ordered Hf0.5Ti0.5Si1.5Ge0.5 in Cm, Mo substitutional on Ti (MoTi) (site 1 of 2), 1/4 substitution by DFT (PBEsol) => density of states within about 0.4 eV of the Fermi level 0.380 states/eV per atom